DFT results

Calculations on HfSe2 (P6_3/mmc, hexagonal) with PET-OMat-S (machine-learned potential) (remark: doubtful: it includes the strain energy of another functional's geometry) yield a relative energy (octahedral 1T polymorph taken as zero) of 179.6 meV/atom.